We ran DFT (PBEsol) on Sc-doped wurtzite GaN with Sc on 41.7% of cation sites (film orientation (0001), biaxial strain -3%, one Ga28Sc20N48 SQS, switching path: uniform, via layered hexagonal) (remark: the same calculation in r2SCAN+rVV10 missed its lab check; real films switch at far lower fields) and found that its intrinsic coercive field from the maximum slope of the switching path, forward is 33.8 MV/cm and its intrinsic Ec from the steepest slope of the path (backward) is 32.8 MV/cm.
When an isolated Mg⁰–Mo⁰ atom pair (unrestricted formalism, lowest electronic state obtained) is calculated with scalar-relativistic r2SCAN, the net number of unpaired spins at a separation of 2.2 Å is 6, the net number of unpaired spins at a separation of 2.4 Å is 6, the net number of unpaired spins at a separation of 2.6 Å is 6 and the net number of unpaired spins at a separation of 2.8 Å is 6.
When an O atom (bonded to 2 In and 2 Zn at 1.94 to 2.33 Å) in amorphous In-Zn oxide (In:Zn = 2:1) (defect-free, quenched sample 1) is calculated with LAK on r2SCAN geometries (remark: such values missed their lab check; a learned potential made the glass), the ¹⁷O C_Q is 2.32 MHz.
We ran scalar-relativistic MP2 on an isolated C⁰–Pt⁰ atom pair (lowest-energy electronic solution found, vs. two non-interacting atoms) (remark: not checked against measurements) and found that its pair potential V(r) at r = 0.2 Å is 7372.3 eV, its pair potential V(r) at r = 0.25 Å is 4535.1 eV, its pair potential V(r) at r = 0.3 Å is 2966.8 eV, its pair potential V(r) at r = 0.35 Å is 1998.6 eV, its pair potential V(r) at r = 0.4 Å is 1384.4 eV and its pair potential V(r) at r = 0.45 Å is 987.4 eV.
When Si(OEt)4 adsorbed on α-cristobalite SiO2(101) with 4.9 single silanols per nm² (0.61 intact molecules per nm²) is calculated with r2SCAN+rVV10, the surface preparation energy (distortion to the adsorption geometry) is 0.33 eV, the deformation energy of the adsorbate is 0.17 eV, the interaction energy (E_int) of the distorted fragments, adsorbate and surface is -1.83 eV and the nonlocal dispersion contribution to the adsorption energy is -0.51 eV.
When an O atom (bonded to 3 In and 1 Zn; 2.72 Å from the defect) at an O vacancy holding one H (charge +1; as H on metal; the missing O was bonded to 2 In and 2 Zn; nearest metals Zn at 2.0 Å, Zn at 2.0 Å, In at 2.1 Å, Zn at 3.2 Å and Ga at 3.3 Å) in amorphous InGaZnO4 (cooled at 270 K/ps) is calculated with r2SCAN meta-GGA (remark: such values missed their lab check; a learned potential made the glass; includes a lasting rearrangement of the glass), the ¹⁷O C_Q is -3.18 MHz and the EFG tensor asymmetry is 0.86.
When the reaction cyclo[CH(SiI3)CHCHCHCH]* → cyclo[CH(SiI2)CHCHCHCH]* + I* on Ni-terminated δ-Ni2Si(100) (axes b < a < c) is calculated with harmonic transition-state theory on rev-vdW-DF2 (remark: this method missed its lab check on barriers), the log10 k_fwd (s⁻¹) at 200 °C is 12.2, the log10 k_fwd (s⁻¹) at 300 °C is 12.3, the log10 k_fwd (s⁻¹) at 400 °C is 12.3, the log10 of the reverse rate constant in s⁻¹ at 300 °C, per site at unit coverages is -8.2 and the log10 of the reactive sticking probability at 300 °C is 0.0.
We ran rev-vdW-DF2 with spin-orbit coupling on the AbA BcB AbA BcB polytype of 4-layer MoS2 (site letters run upward through the stack, cations lowercase and anions uppercase) (remark: not checked against measurements) and found that its site-averaged electrostatic potential difference φ_2 − φ_1 (layers indexed bottom to top) is -51.2 mV, its site-averaged electrostatic potential difference φ_3 − φ_2 (layers indexed bottom to top) is 60.1 mV and its site-averaged electrostatic potential difference φ_4 − φ_3 (layers indexed bottom to top) is -70.0 mV.
We ran rev-vdW-DF2//r2SCAN+rVV10 on the reaction BH2* → BH* + H* (decomposition of an adsorbed fragment; the group's H moves to a surface Ge atom that is three or more bonds from its site, and its B atom bonds to a surface Ge atom that is two bonds from its site) at the two atoms of one dimer (Ge-BH2 and Ge-H) on otherwise adsorbate-free Ge(001)-(2×1) (2.56 nm² slab cell) (remark: not checked against measurements; the surface rearranged as it relaxed) and found that its ΔE to the best-site product found is 0.23 eV.
We ran RPBE//r2SCAN+rVV10 on the reaction Al(CH3)3(g) → Al(CH3)2* + CH3* (dissociative adsorption) at two neighbouring top atoms (bare Si and bare Si) on otherwise H-covered 4H-SiC(0001) (0.98 nm² slab cell) (remark: not checked against measurements; its electronic state is in doubt) and found that its adsorption energy prior to reaction, negative for binding is 0.31 eV and its reaction energy from separated reactants to product is -2.18 eV.
We ran r2SCAN (VASP) on Te substituting for Al at the (111) coherent twin boundary in Al (Fm-3m) (remark: not checked against measurements) and found that its segregation energy at the site closest to the fault plane (negative = bound) is -0.129 eV.
We ran DFT (PBEsol) on Ni substituting for Ga in hexagonal GaN (neutral defect with 3 unpaired electrons) and found that its Ni–N distance to the 4 nearest N neighbors is 1.94 Å and its Ni–N bond-stretching stiffness for each of the 4 N atoms closest to Ni is 5.9 eV/Å².
When the etch step (*O)2(*SiF)SiF + F(g) → (*O)(*SiF)SiF2 + *O• (F• breaking the Si-O back bond, from the Si side; O inserted in two of its back bonds) on F-terminated Si(100)-(2×1), one F per dimer atom (lateral cell area of 1.18 nm²) is calculated with HSE06-D3(BJ)//r2SCAN+rVV10 with a ωB97M-V cluster correction (remark: r2SCAN+rVV10 missed its lab check on barriers; a barrierless path may exist; its electronic state is in doubt; other bonds change too; semilocal DFT tends to lower or remove radicals' barriers; the saddle covers only a later part of the step; the saddle covers only part of the step), the reverse activation energy is 1.62 eV.
When dimethylbis(methylcyclopentadienyl)hafnium adsorbed on pristine W(110) (lateral cell area: 1.13 nm²) is calculated with r2SCAN+rVV10 (remark: crowded by its periodic images; the adsorbed molecule has a nearly broken bond), the closest Hf···W contact, Hf of the molecule to W of the surface is 2.88 Å, the closest C···W contact, C of the molecule to W of the surface is 2.24 Å, the closest H···W contact, H of the molecule to W of the surface is 1.99 Å, the largest relative Hf–C bond length change (elongation) in the adsorbed molecule is 44 % and the net QTAIM (Bader) charge of the adsorbed species is -1.29 e.
We ran r2SCAN+rVV10 on tetragonal (P42/nmc) HfO2 with Sc on 3.12% of the cation sites and Ta on 3.12% of the cation sites (stress-free, one quasi-random Hf30ScTaO64 cell) and found that its average Bader charge per Sc atom is 2.14 e, its average Bader charge per Hf atom is 2.74 e, its average Bader charge per Ta atom is 3.02 e and its average Bader charge per O atom is -1.36 e.
When a freestanding (-101)-oriented monoclinic HfO2 (P21/c) thin film with a thickness of 3 cation layers (bare surfaces) is calculated with PBEsol on r2SCAN+rVV10 geometries (remark: not checked against measurements; the film left that phase as it relaxed, and what it became depends on the search), the surface excess energy per unit area relative to the parent crystal, averaged over both sides is 1.314 J m-2, the total energy relative to the bulk m-phase (P21/c) is 948.2 meV per cation and the abs(E_vac(top face) − E_vac(bottom face)) is 0.00 eV.
We ran r2SCAN+rVV10 with PBEsol's Born charges and ε∞ on RP-phase Sr4Ti3O10 co-doped with 2 La at the Sr site and 2 Al at the Ti site per 2 f.u. (lowest arrangement found, stress-free, space group C2, the ideal Ruddlesden-Popper cell's axes a ≤ b, single domain at 0 K and fixed strain) (remark: this method missed its lab check; functionals disagree on whether it's polar) and found that its average static dielectric constant is 41.4, its static dielectric constant along a is 50.2, its static κ along the b axis is 50.2 and its static dielectric tensor component εcc is 23.8.
When the reaction In(NH3)* + 3 F* → In vacancy + InF3(NH3)(g) at a top In atom (originally bonded to 3 O and 3 F) on fluorinated (111) surface of cubic bixbyite In2O3, 3.4 F atoms/nm² (lateral cell area of 1.78 nm²) is calculated with HSE06-D3(BJ)//r2SCAN+rVV10 (remark: not checked against measurements; a state may be metastable), the desorption energy of the etching product is 5.47 eV.
When the reaction MoBr2* + H* → MoBr* + HBr* on Mo(110) is calculated with r2SCAN+rVV10//rev-vdW-DF2 (remark: the same calculation in rev-vdW-DF2 missed its lab check; probably too high; only an estimate, as no saddle converged; the top lies below the separated reactants or products), the activation barrier with respect to the separately adsorbed reactants is 2.31 eV.
We ran harmonic transition-state theory on rev-vdW-DF2 on WOF4(ads) → WF4(ads) + O(ads) on Si-terminated tetragonal WSi2(112) (remark: this method missed its lab check on barriers; a lower path, on which other bonds change too, may exist; only an estimate, as no saddle converged) and found that its log10 k_fwd (s⁻¹) at 200 °C is -2.7, its log10 k_fwd (s⁻¹) at 300 °C is -0.2, its log10 k_fwd (s⁻¹) at 400 °C is 1.6 and its log10 of the reactive sticking probability at 300 °C is -11.9.
When polar orthorhombic (Pca21) Hf0.5Zr0.5O2 with Sr on 3.12% of the cation sites and compensating vacancies on 1.56% of the O sites ((001) film at 0% biaxial strain, one quasi-random Zr16Hf15SrO63 cell, single domain, axis 1 the long one and 3 along the polarization as counted from fluorite) is calculated with DFT (PBEsol) (remark: not checked against measurements), the elastic modulus C44 is 83 GPa, the elastic modulus C55 is 80 GPa and the elastic modulus C66 is 113 GPa.
We ran LAK + Boltzmann transport with a constant relaxation time on Sn3AlZr5 (P63/mcm) (r2SCAN-relaxed structure) (remark: the same calculation in r2SCAN missed its lab check on Hall coefficients for a constant mean free path; so anisotropic that a polycrystal's value can lie far from the mean) and found that its low-field ordinary Hall constant at 295 K for a field applied along the a direction (positive if hole-like) is -0.598 ×10⁻¹⁰ m³/C, its weak-field ordinary Hall constant at 295 K for a c-axis field (positive if hole-like) is 6.09 ×10⁻¹⁰ m³/C and its ordinary ⟨RH⟩ (295 K, B → 0, orientation average) is 1.63 ×10⁻¹⁰ m³/C.
We ran transition-state theory on optB88-vdW//r2SCAN+rVV10 (no better than guessing on published processes) on the initial uptake of MoCl5 after the inhibitor pentanenitrile (100 Pa; a full layer wherever it stays) on bare W(110) versus amorphous SiO2 with 4.1 OH per nm² (precursor at 10 Pa) (remark: r2SCAN+rVV10 missed its lab check on sticking probabilities; first steps on ideal surfaces, not a film's selectivity; one patch of a glass that a learned potential made; the slab has a lower form; this approach missed its lab check on selectivity; uptake on SiO2 may be too low; uptake on W(110) is rough) and found that its decadic logarithm of the uptake rate ratio r(W(110))/r(SiO2) at 250 °C is -0.6.
When the vapor-phase conversion of SiH(CH3)3 and BH3 into SiH2(CH3)2 and BH2CH3 by exchange of ligands is calculated with r2SCAN-D4//ωB97X-D3(BJ) (remark: not checked against measurements), the ΔH_rxn at 298 K is -13.8 kJ mol⁻¹.